Calculated properties

Q: What does r²SCAN give for HgVTeO6 [C2/c, #15]?
A: The magnetization M is 0.00 μ_B/atom.